Simulation summary

crystal	space group	case	theory	remark	result	expt.
Te2MoSe9	Cmmm	-	GGA-PBE	-	density of states within about 0.4 eV of the Fermi level 1.066 states/eV per atom	-
monoclinic hafnium molybdenum nitride HfMo2N3	C2/m	ordered C2/m structure with 50% unlike-atom pairs	GGA-PBEsol	-	density 10.96 g/cm³; mean distance to the nearest neighbour 2.163 Å; lattice constant a 12.50 Å; lattice constant b 2.932 Å; lattice constant c 7.558 Å; β of the conventional cell 115.5 °	-
trigonal scandium indium oxide ScIn3O6	P-3m1	-	MACE-MPA-0 (machine-learned potential)	-	elastic constant C44 61.11 GPa; Poisson's ratio (Hill average) 0.347; longitudinal speed of sound in a polycrystal 6.021 km/s; transverse speed of sound in a polycrystal 2.911 km/s; elastic Debye temperature 407.2 K	-
tetragonal TiBaO3	P4mm	under biaxial strain of +0.75% in the (100) plane	GGA-PBEsol	-	energy relative to the unstrained cell 0.888 meV/atom; mean in-plane stress, positive in tension 1.762 GPa	-
monoclinic Ge3Si	C2/m	ε_[001] = +1%, uniaxial	GFN1-xTB (tight binding)	without LO-TO splitting	highest zone-center phonon 417 cm⁻¹	-
rhombohedral potassium cadmium phosphide K4CdP2	R-3m	-	GGA-PBE	-	electron effective mass 0.27 electron masses	-
rhombohedral SnCu2GeO6	R3	-	MACE-MPA-0 (machine-learned potential)	-	volume 11.0 Å³ per atom	-
tetragonal cobalt nickel cadmium carbide Co3Ni3Cd2C2	P4mm	under biaxial strain of +1.5% in the (110) plane	GGA-PBE	-	density of states within about 0.2 eV of the Fermi level 0.807 states/eV per atom; spin polarisation near the Fermi level 12.87 %; largest spin moment on one atom 0.443 μB; energy relative to the unstrained cell 4.610 meV/atom; mean in-plane stress, positive in tension 4.296 GPa	-
InGaPAs	R3m	-	PET-OMat-S (machine-learned potential)	-	formation energy -0.29 eV per atom	-
rhombohedral gallium scandium oxide GaScO3	R3c	-	LDA	-	volume 10.4 Å³ per atom	-
rhombohedral ZnB12C2	R-3m	-	PET-OMAD-S (machine-learned potential)	-	bulk modulus 198 GPa	-
rock-salt SnSe	Fm-3m	-	GGA-PBE	doubtful	elastic Debye temperature 250.6 K	SnSe (Pnma): Debye temperature 142 K (300 K, from elastic constants, derived from sound speeds along b, ultrasonic pulse-echo)